Relaxed structures from a DFT study of Ge on Se's site in MgZn7Se8 (F-43m)

They can include metastable forms and reference structures, such as a clean host or a free molecule. Learned potentials proposed many of the starting structures, and made any amorphous part.

A periodic cell (GeMg8Se63Zn56, charge -2), relaxed in r2SCAN:
128
Lattice="-11.4043 0 11.4043 0 11.4043 11.4043 -11.4043 11.4043 0" pbc="T T T"
Zn -0.008 2.855 2.855
Zn -8.553 11.401 2.857
Se -4.281 4.269 4.27
Se -7.134 7.122 4.271
Se -9.982 9.977 4.272
Se -12.831 12.826 4.272
Zn -5.711 5.695 5.695
Zn -8.572 8.546 5.703
Zn -11.409 11.402 5.726
Zn -14.266 14.239 5.702
Zn -8.555 14.256 5.721
Se -7.135 4.269 7.124
Se -4.281 7.124 7.124
Se -12.809 9.999 7.117
Se -9.981 12.828 7.136
Se -9.961 7.154 7.156
Se -7.166 9.941 7.157
Se -15.655 12.848 7.157
Se -12.868 15.642 7.156
Zn -8.573 5.701 8.547
Zn -17.11 14.238 8.546
Zn -11.447 8.553 8.555
Zn -5.71 8.554 8.555
Zn -14.257 11.365 8.555
Zn -8.561 11.406 8.561
Zn -11.405 14.25 8.561
Zn -14.256 17.101 8.553
Se -7.165 7.153 9.944
Se -9.948 9.941 9.944
Se -12.865 12.858 9.945
Se -15.653 15.641 9.941
Se -9.982 4.269 9.981
Se -12.812 7.11 9.996
Se -15.697 10.004 10.005
Se -4.28 9.975 9.976
Se -18.541 12.829 9.982
Se -7.131 12.823 9.978
Se -9.984 15.676 9.976
Se -12.833 18.528 9.976
Zn -8.555 2.854 11.403
Zn -11.408 5.727 11.404
Zn -14.256 8.555 11.36
Zn -8.56 8.561 11.406
Zn -17.09 11.407 11.407
Mg -11.405 11.399 11.401
Zn -5.715 11.406 11.409
Mg -0.006 11.399 11.404
Zn -14.249 14.249 11.404
Zn -2.869 14.246 11.404
Zn -8.55 14.26 11.398
Mg -17.108 17.102 11.412
Zn -11.404 17.095 11.406
Zn -8.566 19.946 11.406
Zn -14.264 19.952 11.415
Se -12.831 4.269 12.829
Se -9.979 7.135 12.83
Se -15.653 7.156 12.847
Se -18.541 9.978 12.832
Se -7.131 9.972 12.83
Se -15.673 12.829 12.83
Se -4.288 12.826 12.829
Se -12.832 15.674 12.826
Se -9.982 18.519 12.829
Se -12.864 9.941 12.858
Se -21.356 12.857 12.864
Se -9.944 12.862 12.857
Se -18.571 15.643 12.862
Se -7.154 15.652 12.854
Se -15.652 18.559 12.863
Se -12.865 21.35 12.856
Zn -14.264 5.703 14.237
Zn -17.108 8.545 14.237
Zn -11.403 8.561 14.248
Zn -14.247 11.405 14.246
Zn -2.874 11.402 14.249
Zn -5.717 14.246 14.247
Zn -8.561 17.093 14.245
Zn -11.409 19.941 14.248
Zn -8.555 5.725 14.256
Zn -8.553 11.404 14.254
Zn -17.091 14.255 14.255
Zn -11.405 14.255 14.252
Zn -14.255 17.102 14.287
Zn -17.11 19.956 14.292
Se -12.866 7.155 15.643
Se -15.651 9.941 15.641
Se -18.567 12.858 15.649
Se -21.353 15.643 15.646
Se -9.951 15.648 15.649
Se -12.841 18.575 15.612
Se -15.629 21.364 15.616
Se -9.978 9.975 15.675
Se -12.828 12.824 15.673
Se -7.155 12.85 15.653
Se -15.689 15.652 15.654
Se -18.554 18.517 15.661
Zn -14.255 8.554 17.099
Mg -17.105 11.407 17.107
Zn -11.401 11.405 17.093
Zn -8.561 14.245 17.091
Zn -14.254 14.288 17.1
Mg -22.802 17.105 17.106
Mg -11.455 17.102 17.106
Zn -19.923 19.959 17.104
Mg -17.105 22.749 17.11
Zn -17.015 17.194 17.196
Zn -14.341 19.867 17.181
Se -12.833 9.975 18.528
Se -9.981 12.827 18.518
Se -18.559 15.654 18.527
Ge -15.682 18.546 18.546
Se -15.65 12.864 18.559
Se -12.843 15.609 18.58
Se -21.35 18.562 18.561
Se -18.604 21.37 18.587
Zn -8.565 11.408 19.94
Zn -11.405 14.247 19.941
Zn -14.342 17.174 19.865
Zn -17.043 19.878 19.879
Zn -14.261 11.417 19.952
Zn -17.11 14.29 19.957
Zn -19.926 17.106 19.957
Zn -22.8 19.954 19.951
Se -12.86 12.853 21.353
Se -15.63 15.609 21.367
Se -18.608 18.58 21.375
Se -21.361 21.353 21.351
Mg -17.102 17.107 22.748

A periodic cell (GeMg8Se63Zn56, atomic moments summing to 1.2 μB), relaxed in r2SCAN with forces of up to 0.12 eV/Å left:
128
Lattice="-11.4043 0 11.4043 0 11.4043 11.4043 -11.4043 11.4043 0" pbc="T T T"
Zn -2.832 2.816 0.03
Zn -8.546 8.547 0.001
Mg -11.386 11.392 0.004
Zn -2.836 0.027 2.825
Zn -2.849 5.696 2.847
Zn -5.7 8.543 2.849
Se -4.279 4.272 4.268
Se -7.134 7.124 4.272
Se -9.978 9.981 4.27
Se -12.819 12.837 4.264
Mg -5.713 0.022 5.69
Zn -2.848 2.855 5.69
Zn -5.704 5.7 5.696
Zn -8.566 8.544 5.697
Zn -2.849 8.547 5.701
Zn -11.412 11.403 5.695
Mg -5.701 11.391 5.704
Se -7.133 4.279 7.121
Se -4.278 7.125 7.125
Se -12.853 9.967 7.11
Se -9.98 12.832 7.122
Se -9.963 7.156 7.152
Se -7.171 9.936 7.155
Se -15.644 12.868 7.151
Se -12.86 15.645 7.156
Zn -5.696 2.86 8.54
Zn -8.565 5.703 8.545
Zn -2.847 5.704 8.546
Zn -14.239 11.423 8.54
Zn -8.572 11.389 8.543
Zn -8.557 0.004 8.555
Zn -11.4 2.836 8.564
Zn -11.438 8.529 8.55
Zn -17.132 8.611 8.568
Zn -5.707 8.552 8.551
Zn -2.846 11.399 8.561
Zn -5.691 14.236 8.572
Zn -11.399 14.262 8.553
Se -7.168 7.159 9.939
Se -9.97 9.936 9.929
Se -12.855 12.868 9.946
Se -15.643 15.65 9.939
Se -9.972 4.27 9.979
Se -12.829 7.087 9.982
Se -15.649 9.977 9.979
Se -4.281 9.974 9.979
Se -18.519 12.827 9.971
Se -7.148 12.818 9.969
Se -9.969 15.681 9.977
Se -12.826 18.531 9.976
Zn -8.537 2.858 11.394
Zn -11.401 5.703 11.403
Mg -5.702 5.704 11.399
Zn -14.233 8.516 11.404
Zn -8.575 8.548 11.387
Zn -2.848 8.558 11.401
Zn -17.097 11.403 11.401
Mg -11.41 11.394 11.406
Zn -5.713 11.405 11.399
Zn -8.556 14.249 11.409
Zn -14.252 14.262 11.402
Zn -11.401 17.106 11.402
Mg -5.693 17.087 11.407
Se -12.822 4.269 12.834
Se -9.98 7.126 12.83
Se -18.524 9.973 12.828
Se -7.151 9.981 12.811
Se -15.668 12.826 12.832
Se -4.292 12.824 12.832
Se -12.828 15.684 12.831
Se -9.981 18.534 12.833
Se -15.648 7.15 12.861
Se -12.866 9.933 12.863
Se -21.336 12.866 12.857
Se -9.957 12.864 12.862
Se -18.554 15.646 12.868
Se -7.176 15.652 12.864
Se -15.647 18.569 12.857
Se -12.858 21.348 12.864
Zn -11.388 2.862 14.246
Zn -8.555 5.707 14.241
Zn -5.703 8.576 14.225
Zn -19.949 11.411 14.249
Zn -5.713 14.259 14.25
Zn -11.407 8.548 14.258
Zn -14.251 11.391 14.259
Zn -8.562 11.406 14.255
Zn -17.097 14.254 14.26
Zn -11.41 14.256 14.263
Zn -14.244 17.125 14.253
Zn -8.569 17.104 14.263
Zn -11.417 19.955 14.269
Se -12.864 7.153 15.646
Se -15.648 9.934 15.646
Se -7.181 12.878 15.643
Se -21.336 15.649 15.649
Se -15.679 21.42 15.583
Se -9.981 9.974 15.677
Se -12.83 12.819 15.683
Se -18.557 12.863 15.655
Se -15.651 15.674 15.687
Se -9.972 15.662 15.658
Se -18.542 18.554 15.65
Se -12.893 18.588 15.671
Zn -17.147 17.098 17.028
Zn -8.562 8.55 17.104
Zn -11.403 11.396 17.11
Zn -14.232 14.235 17.138
Zn -19.948 14.262 17.111
Zn -8.573 14.267 17.106
Mg -22.806 17.101 17.101
Mg -11.455 17.101 17.129
Zn -14.382 20.014 17.067
Se -12.829 9.969 18.534
Se -9.976 12.823 18.532
Se -18.504 15.687 18.539
Se -15.649 12.846 18.57
Se -12.866 15.62 18.608
Ge -15.593 18.504 18.572
Se -21.343 18.557 18.563
Se -18.577 21.361 18.55
Zn -19.948 17.106 19.955
Zn -14.357 17.056 19.986
Zn -22.804 19.954 19.954
Se -18.547 18.56 21.345
Se -21.338 21.337 21.348
Se -12.853 12.842 21.362
Se -15.655 15.569 21.419

A periodic cell (GeMg8Se63Zn56, charge +2), relaxed in r2SCAN:
128
Lattice="-11.4043 0 11.4043 0 11.4043 11.4043 -11.4043 11.4043 0" pbc="T T T"
Mg -11.409 11.397 0.02
Zn -2.816 2.76 0.089
Mg -5.718 5.664 0.068
Zn -5.714 2.837 2.877
Zn -8.577 5.68 2.906
Zn -2.832 5.678 2.865
Zn -5.667 8.525 2.873
Zn -11.433 8.562 2.887
Zn -14.23 11.388 2.878
Se -4.271 4.264 4.273
Se -7.108 7.109 4.272
Se -9.931 9.97 4.25
Se -12.796 12.85 4.257
Zn -11.259 11.51 5.619
Mg -5.693 0.015 5.695
Zn -2.83 2.858 5.682
Mg -11.451 5.704 5.745
Zn -5.686 5.687 5.709
Mg -0.022 5.672 5.69
Zn -8.519 8.547 5.693
Zn -2.843 8.532 5.715
Mg -5.709 11.388 5.707
Zn -14.188 8.692 5.77
Se -7.123 4.258 7.125
Se -9.911 7.143 7.138
Se -4.273 7.117 7.133
Se -12.605 10.086 7.071
Se -15.635 12.86 7.145
Se -9.918 12.871 7.146
Se -7.153 9.934 7.169
Se -12.866 15.634 7.168
Ge -15.005 7.637 7.802
Zn -14.132 11.436 8.4
Zn -5.672 2.869 8.531
Zn -8.531 5.701 8.548
Zn -11.267 8.604 8.525
Zn -8.658 17.074 8.542
Zn -5.693 8.547 8.56
Zn -0.043 8.549 8.567
Zn -8.522 11.405 8.559
Zn -2.847 11.382 8.575
Zn -11.418 14.242 8.551
Zn -5.691 14.177 8.59
Zn -14.253 17.105 8.552
Zn -17.692 8.853 8.887
Se -15.437 9.48 9.479
Se -9.962 4.245 9.946
Se -12.71 7.109 9.926
Se -7.158 7.155 9.949
Se -18.554 12.827 9.931
Se -12.88 12.834 9.949
Se -15.65 15.644 9.947
Se -9.897 9.964 9.979
Se -4.275 9.966 9.993
Se -7.13 12.81 10.017
Se -10.002 15.646 10.005
Se -12.839 18.518 9.995
Zn -8.571 2.862 11.407
Zn -11.337 5.635 11.406
Mg -5.702 5.702 11.405
Zn -14.155 8.405 11.425
Zn -8.524 8.546 11.421
Mg -11.401 11.396 11.41
Zn -5.686 11.385 11.431
Zn -8.556 14.239 11.435
Zn -14.239 14.28 11.381
Zn -11.424 17.094 11.418
Zn -14.253 19.96 11.415
Zn -8.674 19.935 11.473
Zn -17.419 11.704 11.702
Se -12.812 4.274 12.823
Se -9.99 7.13 12.815
Se -18.538 9.926 12.832
Se -12.894 9.932 12.836
Se -15.653 12.83 12.841
Se -15.634 7.135 12.86
Se -7.121 9.969 12.864
Se -4.281 12.79 12.89
Se -21.336 12.857 12.857
Se -9.964 12.853 12.885
Se -18.566 15.643 12.863
Se -7.195 15.629 12.911
Se -12.846 15.672 12.857
Se -10.026 18.5 12.893
Se -15.649 18.562 12.868
Se -12.862 21.342 12.876
Zn -11.38 2.868 14.238
Zn -8.588 5.704 14.221
Zn -11.434 8.534 14.238
Zn -19.954 11.412 14.257
Zn -14.257 11.359 14.288
Zn -8.561 11.402 14.265
Zn -17.105 14.258 14.253
Zn -11.41 14.25 14.275
Zn -14.234 17.157 14.257
Zn -17.061 19.977 14.255
Se -12.866 7.149 15.646
Se -18.55 12.866 15.646
Se -21.331 15.65 15.649
Se -15.65 9.924 15.665
Se -10.023 9.972 15.659
Se -12.862 12.826 15.686
Se -7.186 12.854 15.669
Se -9.989 15.644 15.692
Se -15.649 15.667 15.68
Se -18.563 18.566 15.665
Se -12.892 18.595 15.705
Se -15.631 21.354 15.683
Zn -17.449 16.778 16.771
Zn -8.67 8.523 17.086
Zn -11.438 11.393 17.098
Zn -19.939 14.266 17.103
Zn -8.572 14.256 17.117
Zn -14.259 14.223 17.16
Se -12.839 9.969 18.537
Se -10.041 12.847 18.522
Se -18.68 21.393 18.5
Se -15.653 12.829 18.582
Se -18.516 15.678 18.595
Se -12.949 15.676 18.623
Se -21.402 18.548 18.57
Zn -8.675 11.436 19.955
Zn -11.459 14.258 19.966
Zn -14.376 16.937 20.175
Se -12.864 12.84 21.367
Se -18.682 18.478 21.438
Se -21.373 21.332 21.362
Se -15.708 15.509 21.501

A periodic cell (GeMg8Se63Zn56, charge +4), relaxed in r2SCAN:
128
Lattice="-11.4043 0 11.4043 0 11.4043 11.4043 -11.4043 11.4043 0" pbc="T T T"
Zn -2.656 2.652 0.235
Mg -5.717 5.682 0.191
Zn -8.763 8.754 0.244
Zn -2.838 0.02 2.834
Zn -11.389 8.562 2.839
Zn -11.415 14.233 2.847
Zn -5.721 2.847 2.912
Zn -8.557 5.684 2.912
Zn -2.866 5.695 2.919
Zn -5.712 8.537 2.918
Zn -8.574 11.396 2.851
Se -4.288 4.264 4.301
Se -7.139 7.114 4.302
Se -9.984 9.971 4.283
Se -12.834 12.824 4.283
Zn -13.898 8.914 5.358
Zn -8.787 14.022 5.48
Mg -5.688 0.034 5.71
Zn -8.55 2.857 5.709
Mg -11.367 5.712 5.714
Zn -5.707 5.698 5.734
Mg -0.055 5.679 5.708
Zn -8.558 8.549 5.709
Zn -2.859 8.546 5.723
Mg -5.722 11.344 5.71
Zn -11.393 11.416 5.693
Zn -14.261 14.252 5.71
Se -7.137 4.266 7.141
Se -4.28 7.123 7.139
Se -9.929 7.144 7.171
Se -7.172 9.919 7.176
Se -12.813 9.993 7.168
Se -9.99 12.816 7.166
Se -15.663 12.878 7.17
Se -12.887 15.635 7.175
Zn -11.344 8.54 8.531
Zn -14.268 11.466 8.532
Zn -8.572 0.059 8.556
Zn -11.348 2.833 8.559
Zn -5.716 2.867 8.569
Zn -8.538 5.69 8.57
Zn -2.877 5.696 8.561
Zn -5.709 8.527 8.562
Zn -0.063 8.542 8.58
Zn -8.561 11.349 8.559
Zn -2.863 11.342 8.582
Zn -5.73 14.013 8.555
Zn -11.461 14.248 8.56
Zn -8.795 17.083 8.558
Zn -13.764 5.353 8.924
Zn -17.453 9.042 8.916
Se -9.979 4.27 9.993
Se -12.798 7.177 10.033
Se -7.172 7.155 9.958
Se -9.962 9.934 9.958
Se -15.631 10.007 10.031
Se -4.288 9.954 9.996
Se -18.538 12.828 9.993
Se -12.872 12.844 9.96
Se -7.172 12.788 10.021
Se -15.65 15.634 9.956
Se -10.019 15.634 10.02
Se -12.852 18.52 9.996
Zn -11.343 5.708 11.437
Mg -5.712 5.688 11.39
Zn -8.548 8.554 11.401
Mg -11.411 11.394 11.413
Zn -5.709 11.354 11.413
Zn -17.103 11.464 11.437
Zn -19.969 14.245 11.42
Zn -14.255 14.261 11.401
Zn -11.457 17.099 11.413
Zn -14.251 19.963 11.417
Zn -14.266 8.545 11.495
Zn -8.589 14.222 11.454
Se -9.985 7.156 12.844
Se -15.655 12.823 12.845
Se -4.32 12.823 12.845
Se -9.986 18.486 12.847
Se -15.656 18.558 12.847
Se -12.824 4.313 12.853
Se -15.644 7.162 12.917
Se -12.863 9.948 12.879
Se -18.496 9.981 12.854
Se -7.141 9.97 12.851
Se -21.363 12.848 12.864
Se -9.971 12.839 12.892
Se -18.571 15.641 12.868
Se -7.202 15.604 12.908
Se -12.841 15.668 12.852
Se -12.857 21.352 12.869
Zn -8.579 5.707 14.198
Zn -5.683 8.547 14.201
Zn -17.107 14.23 14.203
Zn -14.265 17.128 14.203
Zn -11.424 8.559 14.279
Zn -14.254 11.389 14.28
Zn -8.56 11.404 14.271
Zn -11.411 14.252 14.271
Se -18.538 12.838 15.637
Se -21.371 15.673 15.631
Se -12.845 18.531 15.634
Se -15.679 21.369 15.625
Se -12.869 7.163 15.663
Se -15.644 9.936 15.661
Se -9.992 9.979 15.691
Se -12.836 12.822 15.693
Se -7.176 12.846 15.667
Se -15.641 15.634 15.657
Se -9.963 15.631 15.666
Se -18.579 18.576 15.654
Zn -17.474 16.743 16.626
Zn -8.631 8.545 17.113
Zn -11.42 11.396 17.118
Zn -14.272 14.184 17.119
Se -12.835 9.974 18.547
Se -9.986 12.824 18.525
Se -12.837 15.599 18.525
Se -18.614 21.376 18.52
Se -15.641 12.8 18.562
Se -18.5 15.71 18.61
Se -21.41 18.573 18.558
Ge -16.822 17.392 19.621
Se -12.882 12.874 21.328
Se -15.758 15.716 21.269
Se -18.49 18.452 21.269
Se -21.337 21.33 21.325
Mg -11.409 11.398 22.792

A periodic cell (GeMg8Se63Zn56, charge -1, atomic moments summing to 0.6 μB), relaxed in r2SCAN:
128
Lattice="-11.4043 0 11.4043 0 11.4043 11.4043 -11.4043 11.4043 0" pbc="T T T"
Mg -11.394 11.394 0.004
Zn -2.852 0.006 2.846
Se -4.275 4.272 4.256
Se -7.13 7.128 4.258
Se -9.965 9.987 4.258
Se -12.814 12.839 4.257
Zn -2.851 2.842 5.686
Zn -5.703 5.701 5.682
Zn -8.562 8.553 5.692
Zn -11.385 11.422 5.69
Zn -8.566 14.239 5.696
Zn -14.294 8.61 5.852
Se -7.129 4.274 7.114
Se -4.279 7.126 7.121
Se -12.764 10.042 7.147
Se -9.978 12.83 7.135
Se -9.95 7.162 7.151
Se -7.166 9.944 7.156
Se -15.642 12.855 7.151
Se -12.866 15.641 7.155
Zn -5.697 2.847 8.534
Zn -8.56 5.707 8.54
Zn -2.85 5.701 8.552
Zn -11.414 8.549 8.562
Zn -5.706 8.559 8.553
Zn -14.249 11.396 8.56
Zn -8.555 11.406 8.559
Zn -11.409 14.253 8.56
Zn -5.693 14.26 8.574
Zn -8.559 17.1 8.561
Se -7.162 7.159 9.943
Se -9.939 9.943 9.948
Se -15.697 9.951 9.928
Se -15.65 15.644 9.942
Se -9.966 4.268 9.971
Se -12.811 7.09 9.959
Se -4.275 9.98 9.981
Se -18.526 12.827 9.966
Se -7.13 12.82 9.989
Se -12.868 12.87 9.958
Se -9.995 15.684 9.991
Se -12.836 18.536 9.983
Zn -14.25 8.529 11.331
Zn -8.535 2.861 11.393
Zn -11.394 5.721 11.383
Zn -8.549 8.561 11.41
Zn -17.081 11.385 11.365
Mg -11.406 11.397 11.402
Zn -5.705 11.404 11.417
Zn -2.852 14.249 11.4
Zn -14.255 14.264 11.419
Zn -8.555 14.258 11.402
Mg -17.102 17.111 11.411
Zn -11.416 17.112 11.423
Zn -14.262 19.962 11.424
Se -12.818 4.275 12.81
Se -9.973 7.127 12.825
Se -15.649 7.155 12.824
Se -12.885 9.928 12.829
Se -18.524 9.975 12.805
Se -7.122 9.97 12.845
Se -15.688 12.824 12.819
Se -4.271 12.829 12.828
Se -21.337 12.867 12.849
Se -7.153 15.661 12.835
Se -9.973 18.539 12.824
Se -9.951 12.865 12.86
Se -18.558 15.645 12.867
Se -12.846 15.695 12.854
Se -15.649 18.566 12.884
Se -12.854 21.349 12.866
Zn -11.393 2.867 14.237
Zn -14.261 5.7 14.216
Zn -17.104 8.542 14.22
Zn -11.424 8.547 14.226
Zn -19.938 11.412 14.238
Zn -14.262 11.391 14.229
Zn -8.557 11.405 14.25
Zn -5.709 14.259 14.23
Zn -8.554 17.101 14.235
Zn -8.544 5.72 14.252
Zn -17.079 14.276 14.271
Zn -11.411 14.257 14.256
Zn -14.261 17.125 14.319
Zn -11.412 19.946 14.27
Zn -17.097 19.961 14.304
Se -12.873 7.15 15.631
Se -15.657 9.936 15.63
Se -18.557 12.863 15.641
Se -7.163 12.873 15.631
Se -21.343 15.647 15.639
Se -9.948 15.656 15.637
Se -15.62 21.373 15.642
Se -10.002 9.973 15.656
Se -12.845 12.819 15.662
Se -15.709 15.702 15.716
Se -18.547 18.516 15.681
Se -12.878 18.607 15.684
Mg -11.406 5.697 17.097
Zn -8.565 8.549 17.073
Zn -14.257 8.554 17.091
Mg -17.103 11.403 17.104
Zn -11.415 11.405 17.09
Mg -5.696 11.404 17.08
Zn -14.257 14.275 17.093
Zn -8.561 14.257 17.09
Mg -11.427 17.109 17.102
Zn -17.152 17.158 17.284
Se -12.836 9.977 18.528
Se -9.979 12.822 18.514
Ge -15.625 18.494 18.521
Se -18.626 21.401 18.516
Se -15.649 12.866 18.56
Se -18.592 15.617 18.562
Se -12.81 15.585 18.556
Se -21.354 18.561 18.559
Zn -14.277 17.091 19.84
Zn -17.135 19.959 19.784
Zn -11.402 8.552 19.951
Zn -14.257 11.419 19.956
Zn -8.57 11.419 19.955
Zn -11.389 14.233 19.961
Se -15.616 15.617 21.349
Se -18.55 18.575 21.31
Se -21.346 21.345 21.346
Se -12.851 12.848 21.358
Mg -17.088 17.098 22.748
Zn -19.939 19.945 22.784

A periodic cell (GeMg8Se63Zn56, charge +1, atomic moments summing to 0.6 μB), relaxed in r2SCAN:
128
Lattice="-11.4043 0 11.4043 0 11.4043 11.4043 -11.4043 11.4043 0" pbc="T T T"
Zn -2.827 2.815 0.029
Zn -8.574 8.558 0.019
Zn -2.825 0.029 2.816
Zn -11.397 8.567 2.841
Zn -8.568 5.697 2.874
Zn -2.854 5.696 2.854
Zn -5.698 8.543 2.854
Se -4.28 4.268 4.276
Se -7.13 7.123 4.276
Se -9.965 9.977 4.266
Se -12.822 12.837 4.269
Mg -5.706 0.006 5.7
Zn -2.854 2.851 5.696
Zn -5.705 5.699 5.701
Mg -0.014 5.687 5.695
Zn -8.555 8.548 5.701
Zn -2.856 8.546 5.703
Zn -11.388 11.416 5.674
Mg -5.708 11.387 5.701
Zn -8.578 14.225 5.691
Se -7.133 4.271 7.125
Se -4.281 7.121 7.128
Se -12.827 9.977 7.115
Se -9.986 12.82 7.135
Se -9.953 7.156 7.153
Se -7.166 9.938 7.16
Se -15.647 12.856 7.155
Se -12.869 15.64 7.16
Zn -5.697 2.856 8.539
Zn -8.555 5.705 8.544
Zn -2.857 5.7 8.547
Zn -11.391 8.557 8.546
Zn -14.231 11.427 8.531
Zn -8.578 0.02 8.559
Zn -11.405 2.844 8.559
Zn -5.707 8.549 8.55
Zn -0.017 8.556 8.557
Zn -8.552 11.395 8.553
Zn -2.846 11.393 8.563
Zn -5.675 14.212 8.581
Zn -11.416 14.256 8.552
Zn -8.601 17.116 8.56
Zn -14.291 5.644 8.665
Zn -17.234 8.646 8.652
Se -7.166 7.155 9.941
Se -9.953 9.947 9.943
Se -15.649 15.641 9.94
Se -9.97 4.267 9.973
Se -12.795 7.123 10.007
Se -15.638 9.955 9.967
Se -4.283 9.973 9.976
Se -18.523 12.821 9.965
Se -7.143 12.822 9.983
Se -12.86 12.856 9.951
Se -9.984 15.666 9.982
Se -12.834 18.523 9.975
Zn -8.55 2.845 11.391
Zn -11.382 5.679 11.421
Mg -5.706 5.695 11.388
Zn -14.224 8.524 11.434
Zn -8.558 8.55 11.388
Zn -2.843 8.563 11.389
Mg -22.795 11.398 11.399
Zn -17.124 11.399 11.399
Mg -11.404 11.399 11.411
Zn -5.705 11.401 11.402
Zn -8.56 14.25 11.418
Zn -14.256 14.258 11.394
Zn -11.413 17.102 11.401
Mg -5.708 17.074 11.438
Se -12.823 4.268 12.838
Se -9.981 7.136 12.827
Se -18.526 9.965 12.825
Se -7.149 9.979 12.818
Se -15.671 12.807 12.812
Se -4.288 12.825 12.832
Se -12.834 15.671 12.831
Se -9.986 18.518 12.836
Se -15.648 18.564 12.84
Se -15.649 7.148 12.864
Se -12.861 9.946 12.875
Se -21.34 12.863 12.855
Se -9.957 12.859 12.874
Se -18.562 15.643 12.859
Se -7.183 15.635 12.888
Se -12.855 21.348 12.851
Zn -8.575 5.704 14.219
Zn -5.682 8.578 14.198
Zn -19.951 11.41 14.242
Zn -17.107 14.224 14.219
Zn -22.795 14.257 14.248
Zn -14.232 17.143 14.221
Zn -11.411 8.548 14.265
Zn -14.258 11.397 14.268
Zn -8.557 11.41 14.26
Zn -5.708 14.246 14.267
Zn -11.405 14.258 14.265
Se -12.868 7.153 15.649
Se -15.651 9.936 15.648
Se -18.558 12.861 15.645
Se -21.337 15.65 15.646
Se -12.88 18.59 15.645
Se -15.673 21.414 15.573
Se -9.983 9.974 15.682
Se -12.838 12.829 15.685
Se -7.175 12.861 15.658
Se -15.642 15.659 15.662
Se -9.974 15.656 15.669
Se -18.547 18.572 15.655
Zn -17.455 16.762 16.746
Zn -14.33 20.04 17.013
Zn -8.592 8.561 17.129
Zn -11.412 11.401 17.108
Zn -8.565 14.261 17.104
Mg -11.444 17.112 17.126
Zn -14.235 14.23 17.152
Se -12.836 9.97 18.531
Se -9.988 12.829 18.527
Se -15.652 12.841 18.569
Se -12.88 15.642 18.601
Se -18.539 15.66 18.565
Se -21.37 18.556 18.563
Se -18.589 21.361 18.555
Ge -15.368 18.781 18.802
Se -21.345 21.337 21.343
Se -12.855 12.848 21.352
Se -15.659 15.582 21.417
Se -18.581 18.533 21.368

A periodic cell (GeMg8Se63Zn56, charge +3, atomic moments summing to 0.6 μB), relaxed in r2SCAN:
128
Lattice="-11.4043 0 11.4043 0 11.4043 11.4043 -11.4043 11.4043 0" pbc="T T T"
Mg -11.417 11.397 0.031
Zn -2.837 2.748 0.091
Mg -5.714 5.689 0.075
Zn -5.706 2.843 2.882
Zn -8.547 5.688 2.887
Zn -2.842 5.693 2.892
Zn -5.669 8.545 2.899
Zn -11.41 8.566 2.872
Zn -14.241 11.379 2.899
Se -4.272 4.27 4.284
Se -7.104 7.115 4.279
Se -9.935 9.973 4.262
Se -12.814 12.857 4.263
Zn -11.241 11.549 5.599
Zn -8.54 2.852 5.707
Zn -2.829 2.879 5.697
Mg -11.371 5.7 5.723
Zn -5.683 5.698 5.718
Zn -2.841 8.533 5.728
Zn -8.499 8.564 5.692
Zn -13.969 8.754 5.683
Mg -17.085 11.426 5.71
Mg -5.704 11.393 5.707
Mg -11.416 17.087 5.702
Se -7.115 4.267 7.131
Se -4.27 7.12 7.14
Se -9.885 7.15 7.138
Se -12.594 10.141 7.108
Se -7.143 9.942 7.174
Se -15.64 12.884 7.155
Se -9.92 12.874 7.161
Se -12.86 15.645 7.178
Ge -14.714 7.753 8.098
Zn -14.132 11.519 8.434
Zn -11.188 8.652 8.486
Zn -8.648 17.084 8.548
Zn -5.666 2.894 8.553
Zn -8.498 5.715 8.551
Zn -5.685 8.55 8.56
Zn -0.032 8.559 8.577
Zn -8.505 11.414 8.558
Zn -2.843 11.376 8.578
Zn -5.706 14.175 8.562
Zn -11.407 14.267 8.565
Zn -14.249 17.115 8.559
Zn -14.135 5.312 8.831
Zn -17.656 8.856 8.889
Se -15.461 9.615 9.594
Se -9.962 4.263 9.931
Se -12.785 7.193 9.854
Se -18.55 12.845 9.939
Se -7.14 7.161 9.956
Se -9.88 9.981 9.992
Se -4.272 9.968 9.994
Se -7.118 12.817 10.018
Se -12.856 12.865 9.975
Se -15.64 15.66 9.959
Se -9.989 15.659 10.013
Se -12.832 18.526 9.998
Zn -8.572 2.87 11.409
Zn -8.496 8.557 11.414
Mg -11.383 11.414 11.415
Zn -5.687 11.38 11.427
Zn -8.549 14.244 11.431
Zn -14.242 14.296 11.394
Mg -17.1 17.11 11.415
Zn -11.419 17.102 11.417
Zn -14.25 19.961 11.408
Zn -11.29 5.562 11.479
Zn -14.188 8.48 11.512
Zn -8.66 19.943 11.471
Zn -17.416 11.709 11.705
Se -12.841 4.273 12.831
Se -10.001 7.151 12.796
Se -18.535 9.935 12.843
Se -15.648 12.834 12.841
Se -15.636 7.147 12.882
Se -12.861 9.96 12.856
Se -7.106 9.968 12.872
Se -4.285 12.779 12.899
Se -21.34 12.866 12.86
Se -9.943 12.858 12.884
Se -18.568 15.648 12.861
Se -7.171 15.628 12.899
Se -12.831 15.677 12.859
Se -10.012 18.502 12.888
Se -15.639 18.567 12.872
Se -12.872 21.338 12.893
Zn -8.597 5.701 14.21
Zn -22.788 14.267 14.249
Zn -17.108 14.255 14.249
Zn -14.241 17.139 14.238
Zn -11.427 8.549 14.264
Zn -19.957 11.417 14.263
Zn -14.254 11.375 14.293
Zn -8.547 11.407 14.262
Zn -11.392 14.255 14.267
Zn -17.057 19.962 14.26
Se -18.551 12.869 15.649
Se -21.337 15.654 15.647
Se -12.86 7.157 15.654
Se -15.634 9.934 15.672
Se -10 9.978 15.662
Se -12.839 12.829 15.678
Se -7.162 12.848 15.668
Se -9.945 15.636 15.671
Se -15.65 15.67 15.675
Se -18.573 18.563 15.651
Se -12.853 18.554 15.697
Se -15.617 21.302 15.747
Zn -17.464 16.773 16.759
Zn -8.653 8.525 17.094
Zn -11.429 11.388 17.098
Zn -14.276 14.195 17.125
Zn -19.949 14.262 17.104
Se -12.832 9.973 18.54
Se -10.008 12.837 18.51
Se -18.656 21.393 18.509
Se -15.644 12.832 18.584
Se -12.871 15.629 18.556
Se -18.526 15.678 18.588
Se -21.39 18.56 18.58
Zn -8.652 11.433 19.961
Zn -11.412 14.215 19.965
Se -12.865 12.85 21.368
Se -18.662 18.491 21.436
Se -21.364 21.344 21.371
Se -15.719 15.531 21.479
